First-principles data

At the DD-PBE0 on HSE06 geometries level, a Ge-on-Hf substitution in zircon-type HfSiO<sub>4</sub> (charge +1, spin 1/2, about C1 symmetry, nucleus: O with 1 Si at 1.57 Å and 1 Hf at 2.08 Å, 2.56 Å from the atom with the most spin) (remark: the sign means little, as η is near 1) shows a ¹⁷O quadrupole coupling constant of -3.23 MHz.

At the PBEsol ΔSCF on r²SCAN+rVV10 geometries level, a surface Ti atom (bonded to 6 O; 1.5 Å below the adsorbate-free surface's top heavy atom) beside intact adsorbed trisilylamine on OH-terminated anatase TiO<sub>2</sub>(001) (4.7 terminal OH nm⁻²) (coverage 0.78 per nm²) (remark: its lab check passed, but had no case like this; the real surface's full reconstruction is left out; less sure, as electrons probably drifted into a level that the hole pulls down; less sure for a transition metal in a compound) shows a binding energy offset of the titanium 2p3/2 photoemission peak from the substrate's own peak of -0.17 eV.

According to LAK on r²SCAN geometries, an H atom (of a hydroxyl; nearest O at 1.016 and 1.56 Å; its O has Zn at 2.08 Å (which has 5 O), In at 2.10 Å (5 O), Zn at 2.22 Å (4 O)) at interstitial H (charge -1; as a hydroxyl; nearest metals Zn at 2.2 Å, In at 2.4 Å, Zn at 2.4 Å, Zn at 2.7 Å and Zn at 3.0 Å) in amorphous In-Ga-Zn-O (In:Ga:Zn = 1:1:2) (remark: such values missed their lab check, which had only other elements; a learned potential made the glass; it may ionize in a larger cell; metals trap two of the electrons, and in HSE06 such forms are almost never as stable as charge +1) has a C_Q(²H) of 0.156 MHz and an asymmetry parameter η of the electric field gradient tensor of 0.20.

According to hybrid DFT (HSE06), a missing P atom in GaP (net spin 1 μB at charge +2 and 0 μB at charge +1) (remark: one charge is never the lowest (negative U)) has a charge-state transition level (+2/+1) referenced to the VBM of 0.08 eV and a charge-state transition level (+2/+1) under the CBM of 2.17 eV.

At the DFT (r2SCAN) level, a Ga atom (bonded to 5 O; 2.95 Å from the defect) at interstitial H (charge -1; as H on metal; nearest metals In at 1.8 Å, Ga at 2.2 Å, Zn at 2.6 Å, Zn at 2.7 Å and Ga at 2.9 Å) in amorphous In-Ga-Zn-O (In:Ga:Zn = 5:1:6) (remark: not checked against measurements; a learned potential made the glass; usually not the lowest form at this charge; without the cell's charged background, about 0.2 eV higher per unit of positive charge; with the core hole its sign may differ) shows an initial-state gallium 1s core-electron binding energy minus its mean value in the film without defects of -0.38 eV and a change in the atom's initial-state Ga 1s binding energy on introducing the defect of -0.05 eV.

According to r²SCAN+rVV10, the reaction O-Si(SiCl3)Cl2* + H2 → O-SiH(SiCl3)Cl* + HCl (co-reactant's ligand exchange; following O-H* + Si2Cl6 → O-Si(SiCl3)Cl2* + HCl; the grafted Si is bonded to one O of the surface; SiCl3 = trichlorosilyl) on α-cristobalite SiO2(101) with 4.9 single silanols per nm² (1.63 nm² cell) has a TS bond length of the new H-Cl bond of 1.85 Å, a TS bond length of the new Si-H bond of 1.74 Å, a H-H distance at the transition state (a bond that the reaction breaks) of 0.85 Å, a TS bond length of the scissile Si-Cl bond of 2.65 Å and a lower bound for the imaginary frequency ν‡ at the saddle point of 446 cm-1.

According to hybrid DFT (HSE06), a Ge-on-La substitution in A-La<sub>2</sub>O<sub>3</sub> (charge 0, spin 1/2, about C3v symmetry, nucleus: La with 7 O at 2.35 to 2.67 Å, 3.48 Å from the atom with the most spin, mean of 3 alike) (remark: this charge is never the stable one; the isotropic part lacks core polarization) has a smallest-magnitude principal value of the HFC tensor A(¹³⁹La) of 14.7 MHz, an intermediate-magnitude principal value of the HFC tensor A(¹³⁹La) of 15.2 MHz and a largest-magnitude principal value of the HFC tensor A(¹³⁹La) of 17.0 MHz.

According to rev-vdW-DF2//r²SCAN+rVV10, the etch step (*Si)2(*SiH)SiF + HF(g) + H2O(g) → (*Si)2SiF2 + *SiH2 + H2O(g) (HF breaking the Si-Si dimer bond, with H2O as the proton's relay; doped with As; As in place of a subsurface Si, two bonds from the site) on (2×1)-reconstructed Si(100) surface with each dimer atom capped by a single H (1.18 nm² cell) (remark: not checked against measurements; a state is metallic, and so sensitive to the k-mesh) has a ΔE<sub>ads</sub> of the co-adsorbed reactant pair (negative if favorable) of -0.88 eV.

At the DFT (r2SCAN) level, one phosphorus atom captured by a single vacancy in Ti (space group P6<sub>3</sub>/mmc, no. 194) (P next to 12 Ti) shows a shortest P-Ti interatomic distance of 2.78 Å and a distance from P to the nearest ideal Ti lattice site (vacant) of 0.00 Å.

According to harmonic transition-state theory on optB88-vdW//rev-vdW-DF2, the reaction C2H5* → CH3CH* + H* on Al-terminated NiAl(100) (remark: the same calculation in rev-vdW-DF2 missed its lab check on barriers) has a lg(k<sub>fwd</sub>/s⁻¹) at 200 °C of -0.1, a lg(k<sub>fwd</sub>/s⁻¹) at 300 °C of 2.1, a lg(k<sub>fwd</sub>/s⁻¹) at 400 °C of 3.6 and a log10 of the reverse rate coefficient in s⁻¹ per surface site at 300 °C, for unit coverages of the reacting species of 0.0.

According to harmonic transition-state theory on RPBE//rev-vdW-DF2, the surface step Rh(CH<sub>2</sub>CHCH<sub>2</sub>)<sub>3</sub>* + O* → Rh(CH<sub>2</sub>CHCH<sub>2</sub>)<sub>2</sub>(CH<sub>2</sub>CHCH)* + OH* on the (111) face of rhodium (remark: a lower path, on which other bonds change too, may exist; the barrier may be far too high, as the path may not begin at the reactant's lowest pose) has a log₁₀(k<sub>1</sub>/s⁻¹), forward step, per site with θ = 1 for each adsorbed reactant, T = 200 °C of 6.1, a log₁₀(k<sub>1</sub>/s⁻¹), forward step, per site with θ = 1 for each adsorbed reactant, T = 300 °C of 7.4 and a log₁₀(k<sub>1</sub>/s⁻¹), forward step, per site with θ = 1 for each adsorbed reactant, T = 400 °C of 8.3.

According to HISS, the dangling orbital on indium coordinated by two P and one O in the vicinity of the interface that Al<sub>2</sub>O<sub>3</sub> forms with the In-terminated (001) surface of InP (0.4 Å into the InP from interface 2, the lower cation-terminated (001) face of InP against Al2O3, total charge +1, reaction: In-H + H on an anion → bare In + H2) (remark: one path at one site in one model; not checked against measurements) has an initial state energy (E<sub>IS</sub>) with respect to the isolated neutral DB, gaseous H<sub>2</sub> and a hole at the InP valence band edge of -2.28 eV and a transition-state energy relative to an isolated neutral dangling bond, gas-phase H<sub>2</sub> and a hole at the valence-band maximum of InP of -1.44 eV.